{"compound": "reaction SiH₂(SiH₃)-SiH₃ + HF₂⁻ (Si-Si cleavage, aqueous, Si cluster model)", "system": "with 2 extra explicit water molecules and 1 M etchant, via an associative route", "method": "ωB97M-V/C-PCM//B3LYP-D4", "remark": "this method missed its lab check; in ωB97M-V/SMD it lies below a neighboring minimum, so is no barrier from that side", "ΔG(TS2, Si–Si cleavage) vs. separated reactants at 25 °C [kJ/mol]": 94.8}
{"compound": "pristine p(2×2)-reconstructed Si(100) with buckled dimers", "system": "surface Si atom (bonded to 3 Si, and to C of the adsorbate; 0.3 Å below the adsorbate-free surface's top heavy atom; one of 2 alike) beside intact adsorbed phenol, surface coverage 0.85 nm⁻²", "method": "PBEsol ΔSCF on r2SCAN+rVV10 geometries", "Si 2p3/2 core-level binding energy (CLBE, from the surface's pre-adsorption vacuum level, aligned to one measured peak) [eV]": 104.36, "Si 2p3/2 chemical shift referenced to the substrate's own Si 2p3/2 line [eV]": 0.02}
{"compound": "La/Cl co-substituted anatase TiO₂ with 1 La on the Ti sublattice and 1 Cl on the O sublattice per 16 f.u.", "system": "space group P1, fully optimized lattice, most stable atomic arrangement found, axes referred to ideal anatase with a ≤ b", "method": "PBEsol", "remark": "not checked against measurements; includes local shifts around the defects", "mean polar off-centring of titanium along the a axis [Å]": 0.000, "polar displacement parallel to b averaged over titanium sites [Å]": 0.046, "mean polar off-centring of titanium along the c axis [Å]": 0.059}
{"compound": "amorphous Ga-Zn oxide (Ga:Zn = 1:2)", "system": "Zn atom (bonded to 4 O at 1.94 to 2.03 Å) (the lower in coupling of 2 such), defect-free, quenched sample 5", "method": "r2SCAN", "remark": "such values missed their lab check; a learned potential made the glass", "C_Q(⁶⁷Zn) [MHz]": 18.0, "EFG tensor asymmetry": 0.51}
{"compound": "clean θ-TaN(0001) slab terminated in Ta", "system": "ordered monolayer of the amine C4H11N (R-NH2 → RNH2*, R = butyl), 3.84 molecules per square nanometre, with 2 in the computational cell", "method": "r2SCAN+rVV10 on rev-vdW-DF2 geometries", "remark": "not checked against measurements; the uncoated surface has a lower, rebuilt form", "grafting energy per molecule from the vapour onto the ungrafted surface (favourable when negative) [eV]": -1.48}
{"compound": "Ir", "space_group": "Fm-3m", "system": "cleavage along a (111) plane doped with Cr at Ir sites, 3.91 Cr atoms/nm² (1 per 4 primitive surface cells), charge-neutral supercell, cleaved between atomic layers 2.22 Å apart", "method": "PBEsol on rescaled r2SCAN geometries", "remark": "not checked against measurements", "change in the work of rigid separation from the pure host value, per chromium atom [eV]": 0.54, "peak cohesive stress in unrelaxed cleavage, approximated by the stress at r2SCAN's peak-stress opening [GPa]": 45.6, "peak traction change Δσ_max/σ_max,0 relative to the pure crystal (estimated at the r²SCAN peak opening) [%]": 2.0}
{"compound": "GaAlAs2 (P-4m2) with Mg on 12.5% of the Ga sites (1.4×10²¹ cm⁻³)", "system": "ordered alloy, periodic array of neutral dopants, at the undoped r2SCAN lattice, no spin-orbit coupling", "method": "TASK on r2SCAN geometries", "remark": "not checked against measurements", "band velocity at the Fermi surface normalized to the undoped band's (corrected for the dopant array's band folding)": 0.90, "unfolded spectral weight at the Fermi level [%]": 84, "magnesium admixture in the band at the Fermi energy [%]": 1.1, "wavefunction weight of the undoped band on the replaced atom at k_F [%]": 1.8}
{"compound": "bare (110) surface of NiAl", "system": "ordered monolayer of the thiol C12H23F3S (R-SH → RS* + ½ H2, R = 12,12,12-trifluorododecyl), 2.89 molecules per square nanometre, with 1 in the computational cell", "method": "rev-vdW-DF2", "remark": "this kind of calculation missed its lab check; such changes were mostly too negative", "coating-induced work function change [eV]": -0.20}
{"compound": "Ti(NMe2)4 adsorbed on Ge(100)-(2×1), with one OH and one H on each dimer, and every OH on the same side of the row", "system": "coverage 0.78 per nm², reacted: split into TiC6H19N3O (with OH from the surface, unbound) and C2H6N (on Ge), 1 Ti-N bond opened", "method": "rev-vdW-DF2//r2SCAN+rVV10", "remark": "not checked against measurements; other products may be lower", "reactive adsorption energy E_ads vs. gas-phase adsorbate (more negative = stronger binding) [eV]": -1.24}
{"compound": "4H-SiC", "space_group": "P63mc", "system": "Si on C's site next to a vacancy of C, on the quasi-cubic site of C and the quasi-cubic site of C, net spin 1 μB at charge -1 and 0 μB at charge -2", "method": "HSE06", "remark": "the same atoms are lower as another defect; it has rearranged away from the named sites", "trap level E_t − E_v (-1/-2) [eV]": 2.87, "trap depth E_c − E_t (-1/-2) [eV]": 0.27}
{"compound": "clean GaAs(001)-β2(2×4)", "system": "reaction Si2H6(g) → SiH3* + SiH3* (dissociative adsorption) at the two atoms of one dimer (bare As and bare As), the dimer is a top one, 2.55 nm² cell", "method": "RPBE//r2SCAN+rVV10", "remark": "not checked against measurements", "reactant adsorption energy (negative if bound) [eV]": 0.25, "product energy referenced to the separated reactants [eV]": 1.45}
{"compound": "threefold-coordinated Si atom with one dangling bond and three Si neighbours, near the interface between HfSiO₄ and Si(001)", "system": "0.6 Å into the Si from interface 1, the upper (001) face of Si against HfSiO4, total charge 0, reaction: Si-H + HF → Si-F + H2", "method": "r2SCAN", "remark": "one path at one site in one model; not checked against measurements", "E_a,fwd [eV]": 1.30, "activation energy of the reverse reaction [eV]": 1.59, "reaction energy (negative = exothermic) [eV]": -0.29}
{"compound": "Ru substituting for Ti at the (113) twin boundary in C54 TiSi2", "system": "2.79 solute atoms per nm², with a the shortest axis and c the longest", "method": "PBEsol + Landauer transport", "remark": "the same calculation in r2SCAN missed its lab check on pure metals' clean boundaries; the solute changed the boundary's structure; may not be converged", "solute-induced increase in specific grain boundary resistance [fΩ m²]": 0.74, "specific resistance [fΩ m²]": 2.40, "electron reflection coefficient R (mean) [%]": 59.1, "areal Landauer conductance [×10¹⁵ S/m²]": 0.2459}
{"compound": "*RuOF₄ → *RuOF₃ + *F on C₂H₅*-precovered Ru(0001), 4.9 C₂H₅* nm⁻²", "system": "periodic surface cell of 1.02 square nanometres", "method": "rev-vdW-DF2", "remark": "this method missed its lab check on clean surfaces' barriers; the layer has a lower arrangement that the search missed; the layer rearranges into a higher form than its reference, and a lower one may exist; the search may have missed a lower arrangement of the layer; the barrier may be far too high, as the top wasn't joined to the reactant; no saddle, as the path falls straight to the products", "barrier along the proposed path, relative to the adsorbed reactant [eV]": 0.35}
{"compound": "reaction Al(CH3)2Cl* → Al(CH3)2* + Cl* on Al-terminated θ-CuAl2(001) precovered with 2.2 Me-amd per nm²", "system": "1.83 nm² cell, Me-amd: N,N'-dimethylacetamidinate", "method": "optB88-vdW//rev-vdW-DF2", "remark": "the same calculation in rev-vdW-DF2 missed its lab check on clean surfaces' barriers; the layer has a lower arrangement that the search missed; counts from the reactant's rearranged layer; the top may be too high, as its layer is in a higher form than the reactant's; the clean surface's cell may differ in width", "change in apparent activation energy relative to the clean surface, both measured from the gas phase [eV]": -0.25}
{"compound": "tetragonal O₃SrTi", "space_group": "I4/mcm", "system": "vanadium substitutional on Ti, charge -1, spin 1, about C1 symmetry, nucleus: O with 1 Ti at 1.92 Å, 1 V at 1.97 Å and 3 Sr at 2.66 to 2.84 Å, 1.97 Å from the atom with the most spin", "method": "r2SCAN on HSE06 geometries", "remark": "some of the distortion may be the host's own", "¹⁷O C_Q [MHz]": -1.28, "net spin within the atom's Voronoi cell [electrons]": 0.001}
{"compound": "acetone adsorbed on bare monoclinic ZrO2(-111)", "system": "undissociated, 0.75 molecules/nm²", "method": "HSE06-D3//r2SCAN+rVV10", "remark": "a bond of the surface opens", "ΔE_ads (negative means binding) [eV]": -1.79}
{"compound": "tetragonal (P42/nmc) HfO2 with Al on 12.5% of the cation sites and compensating vacancies on 3.12% of the O sites", "system": "clamped to the polar phase's (001) plane at 0% biaxial strain, in its own lowest orientation, one quasi-random Hf28Al4O62 cell", "method": "r2SCAN+rVV10", "remark": "this method missed its lab check; a more distorted form of the stress-free polar phase is lower; the tetragonal cell is distorted, and is tetragonal only on average", "energy relative to the polar orthorhombic Pca2_1 film [meV per formula unit]": -41.1}
{"compound": "GeTe", "space_group": "R3m", "system": "polar rhombohedral structure, in hydrostatic tension", "method": "r2SCAN", "remark": "not checked against measurements; the functionals may not fail in the same way", "theoretical strength in hydrostatic tension at the first true-stress peak [GPa]": 1.70, "mean linear engineering strain at peak stress [%]": 4.4, "ideal strength normalized by the triaxial modulus 3B": 0.021}
{"compound": "amorphous In-Zn-O with In:Zn = 5:1", "system": "O atom (neighbours In at 2.07 Å (which has 5 O), In at 2.07 Å (6 O), In at 2.26 Å (6 O), In at 2.48 Å (6 O); 2.74 Å from the defect) at an O vacancy (charge +2; the missing O was bonded to 1 In and 2 Zn; nearest metals In at 2.2 Å, Zn at 2.3 Å, Zn at 2.5 Å, In at 3.2 Å and In at 3.7 Å)", "method": "LAK ΔSCF on r2SCAN geometries", "remark": "not checked against measurements; a learned potential made the glass; without the cell's charged background, about 0.2 eV higher per unit of positive charge", "O 1s chemical shift in binding energy, referenced to the average of all O sites in the defect-free film [eV]": 0.26}
{"compound": "the product complex of the gas-phase abstraction SiH(N(CH3)2)3 + O → Si(N(CH3)2)3 + OH", "system": "triplet", "method": "ωB97M-V//ωB97X-D3(BJ)", "remark": "not checked against measurements", "H − H(separated reactants) at 298 K [kJ/mol]": -51.9}
{"compound": "bare monoclinic HfO2(-111)", "system": "ordered monolayer of the carboxylic acid C12H25NO2 (R-COOH → RCOO* + H*, R = 11-aminoundecyl, H* on a surface anion), 2.29 molecules per nm², 1 per cell", "method": "BEEF-vdW on rev-vdW-DF2 geometries", "remark": "not checked against measurements", "grafting energy per molecule from the vapour onto the ungrafted surface (favourable when negative) [eV]": -2.76}
{"compound": "amorphous In-Ga-Zn oxide (In:Ga:Zn = 2:1:3)", "system": "O atom (neighbours Zn at 1.98 Å (which has 4 O), In at 2.05 Å (4 O), In at 2.22 Å (6 O); 2.28 Å from the defect) at an O vacancy (charge +2; the missing O was bonded to 3 In and 1 Zn; nearest metals Zn at 2.1 Å, In at 2.2 Å, In at 2.4 Å, In at 2.6 Å and In at 3.5 Å), 1 eV broadening, energy scale calibrated to ZnO's measured peak", "method": "r2SCAN with half a core hole", "remark": "not checked against measurements; a learned potential made the glass; includes a lasting rearrangement of the glass", "X-ray absorption cross-section σ at O K-edge peak 1 of 4 [Mb]": 0.87, "oxygen K-edge photoabsorption cross section at peak 2 of 4 [Mb]": 1.28, "σ_peak (O K-edge XAS, peak 3 of 4) [Mb]": 0.74, "O K-edge absorption cross section at the 4th of 4 peaks [Mb]": 0.47}
{"compound": "F dopant at the O site of amorphous Ga-Zn-O with cation ratio Ga:Zn = 5:1", "system": "at an O site with original Ga–O bond lengths of 1.84, 1.88 and 1.90 Å", "method": "r2SCAN", "remark": "a learned potential made the glass; not checked against measurements; one site in one model", "reaction energy ΔE for V_O (charge 0) + ½F₂ → filled site (charge +1) with E_F at the conduction band minimum (negative if favourable) [eV]": -4.34, "reaction energy ΔE for V_O (charge +2) + ½F₂ → filled site (charge +1) with E_F at the conduction band minimum (negative if favourable) [eV]": -5.16}
{"compound": "aqueous Si–N bond cleavage by F⁻ at a Si(OH)-NH corner site of the Si₄(NH)₆ cage model of silicon nitride (other corners H-terminated)", "system": "with 3 extra explicit water molecules and 1 M etchant, via an associative route", "method": "ωB97M-V/C-PCM//B3LYP-D4", "remark": "this method missed its lab check; the change with temperature is unreliable; ωB97M-V's Si-N barriers are far below those from measured etch rates", "log10 of the Eyring rate constant per bond (s⁻¹) at 80 °C and 1 M etchant": 2.7}
{"compound": "cubic In₂O₃ (space group Ia-3) in which Bi replaces 1.56% of the In atoms (4.8×10²⁰ cm⁻³)", "system": "ordered neutral dopants, site CN = 6 (O neighbors), undoped-host lattice (r2SCAN), site sym. -3, w/o SOC", "method": "LAK on r2SCAN geometries", "remark": "not checked against measurements; another form is close in energy, and other methods may prefer it", "CB velocity ratio (doped/undoped, corrected for zone folding, at the E_F expected for 1 e⁻ per dopant)": 0.94, "fraction of spectral weight remaining in the unfolded conduction band at the one-electron-per-dopant filling level [%]": 89, "Bi contribution to the conduction band at the energy reached by filling it with one electron per dopant [%]": 1.3, "projection of the pristine host conduction band onto the atom the dopant replaces, at the Fermi energy assuming one electron per dopant [%]": 1.0}
{"compound": "Ga solute at the Σ13 (510)/[001] symmetrical tilt grain boundary of bcc Mo", "system": "one segregated atom for every 0.76 nm² of boundary", "method": "r2SCAN", "remark": "only its sign was checked against measurements", "ΔW_sep per solute atom (Rice-Wang), solute at the most stable site of either fracture surface, negative for embrittlement [eV]": -1.17, "segregation-induced change in ideal work of fracture per unit area, solute at its most stable site on either fracture surface [J/m2]": -0.25}
{"compound": "single S atom inserted into amorphous Ti₃₅Al₁₅N₅₀", "system": "averaged over supercells, half-occupancy condition for the most stable site with an ideal triplet S₂ gas", "method": "r2SCAN", "remark": "not checked against measurements; a site's energy may be too low, if the glass itself settled; a most stable site has a host atom moved to another place, and a lower one may have been missed; the glass itself settled at a site, which makes this unsure; a learned potential made the glass", "log₁₀ P (gas pressure P in bar) at 25 °C": -83.4, "log₁₀ P (gas pressure P in bar) at 100 °C": -64.7, "log₁₀ P (gas pressure P in bar) at 400 °C": -31.5}
{"compound": "amorphous In-Zn-O with In:Zn = 1:2", "system": "Zn atom (bonded to 4 O; to 5 O without the defect; 3.17 Å from the defect) at interstitial H (charge -1; as H on metal; nearest metals Zn at 1.8 Å, In at 1.9 Å, In at 2.3 Å, Zn at 2.8 Å and Zn at 3.2 Å)", "method": "HSE06 on r2SCAN geometries", "remark": "such values missed their lab check; a learned potential made the glass; usually not the lowest form at this charge; includes a lasting rearrangement of the glass; the sign means little, as η is near 1", "C_Q(⁶⁷Zn) [MHz]": -26.9}
{"compound": "bilayer of GaSe-type GaInS2 (S-Ga-In-S from the bottom) on GaSe-type GaInS2 (S-In-Ga-S from the bottom) midway between AbbA BaaB and AbbA CbbC stacking", "system": "stacking written from the bottom layer up, anion sites capitalized", "method": "HSE06-D3(BJ) on r2SCAN+rVV10 geometries", "remark": "not checked against measurements; sensitive to the layer spacing, which this method didn't relax", "relative energy with respect to AbbA BaaB stacking [meV per unit cell]": 20.49}
{"compound": "β-N₄Si₃", "system": "B_Si–Hf_Si, charge 0, spin 1/2, about Cs symmetry, nucleus: N with 1 B at 1.59 Å, 1 Si at 1.76 Å and 1 Hf at 2.04 Å, with the most spin", "method": "HSE06", "N_p↑ − N_p↓ in the atom's PAW sphere [electrons]": 0.470}
{"compound": "supported Mo_5 cluster on bare α-MoO₃(010)", "system": "non-reacted adsorption configuration", "method": "r2SCAN+rVV10", "remark": "this method missed its lab check; an atom lies within the surface; a larger cell may hold a lower, longer shape", "E_upright/heaped − E_flat [eV]": -0.35}